First-principles data

At the r2SCAN + a Boltzmann size-effect model level, beta-ZrSi ((101) top surface, current along [10-1], single crystal with fully diffuse surfaces) (remark: not checked against measurements; its bulk resistivity comes from a calculation that missed its lab check) shows a thin-film resistivity at 295 K and 5 nm thickness of 28.9 μΩ-cm, a thin-film resistivity at 295 K and 10 nm thickness of 21.4 μΩ-cm and a thin-film resistivity at 295 K and 20 nm thickness of 17.2 μΩ-cm.